Simulation summary

| compound | space group | system | functional | remark | result |
|---|---|---|---|---|---|
| HCl adsorbed on Al-terminated Ni2Al3(10-11) | - | - | r2SCAN+rVV10//rev-vdW-DF2 | the same calculation in rev-vdW-DF2 missed its lab check; some starts fell apart, so it may be short-lived | chemisorption or physisorption energy (negative if bound) -0.29 eV |
| bond scission in RhCl(PF3)2* to give RhCl(PF3)* and PF3* on Rh(111) with a pre-existing CO adlayer of density 7.6 nm⁻² | - | A = 1.57 nm² | optB88-vdW//rev-vdW-DF2 | the same calculation in rev-vdW-DF2 missed its lab check on clean surfaces' barriers; the barrier may be too high, as the path starts above the reactants' lowest state; an earlier saddle may be higher | barrier height from the adsorbed reactant to the transition state 0.52 eV; E_TS relative to the gas-phase reactant -2.27 eV; ΔE_TS relative to the clean surface (gas-phase reference for both) 1.00 eV |
| a-InZnO (In:Zn = 1:5) | - | O atom (bonded to 1 In and 3 Zn; 2.96 Å from the defect) (the lower in shift of 2 such) at an O vacancy (charge +2; the missing O was bonded to 2 In and 2 Zn; nearest metals Zn at 2.3 Å, Zn at 2.4 Å, In at 2.4 Å, In at 2.7 Å and Zn at 2.9 Å) | r2SCAN | not checked against measurements; a learned potential made the glass; without the cell's charged background, about 0.2 eV higher per unit of positive charge; with the core hole its sign may differ | ΔE_B(O 1s, initial state) with respect to the pristine-film O average 0.03 eV; initial-state oxygen 1s core-electron binding energy minus that of the same atom without the defect 0.20 eV |
| rearranged form of hydroxylated tetragonal SrTiO3(001), SrO-ended, with OH that bridge two Sr and lattice OH, after replacing 0.8 OH per nm² by F | - | reaction OH(surface) + HF(g) → F(surface) + H2O(g), 1.21 nm² cell | r2SCAN+rVV10 | not checked against measurements | cumulative average reaction energy up to this coverage, starting from zero -0.81 eV |
| added La atom in a-MgSiO3 | - | charge 0 e, most stable site in each amorphous cell, cell-averaged | r2SCAN | a learned potential made the glass; charge or spin leaves the guest in some cells | net Bader charge of La 2.09 e; total spin moment of the cell 1 Bohr magnetons |
| gas-phase dissociative electron attachment e⁻ + PMe2(NEt2) → PMe(NEt2) + CH3⁻ | - | - | CCSD(T)//ωB97X-D3(BJ) | not checked against measurements | thermodynamic threshold (T = 0 K) 2.87 eV |
| amorphous indium gallium zinc oxide (In:Ga:Zn = 1:4:1 in atomic ratio) with interstitial hydrogen | - | - | DD-PBE0 | a learned potential made the glass; the activation energy is too high, to judge by measurements | σ(E_m) for long-range migration from the deepest site, over samples, q = +1 0.11 eV |
| zinc-blende GeSi | F-43m | Re_Si, an ordered alloy, charge 0, spin 1/2, about D2d symmetry, nucleus: Ge with 3 Si at 2.41 Å and 1 Re at 2.42 Å, 2.42 Å from the atom with the most spin, mean of 4 alike | HSE06 | - | ∫(ρ↑ − ρ↓) dV over the atom's Voronoi cell -0.011 electrons; s-orbital spin population in the atom's PAW sphere -0.005 electrons; l = 1 component of the spin population in the atom's PAW sphere -0.022 electrons; d-orbital spin population in the atom's PAW sphere 0.007 electrons |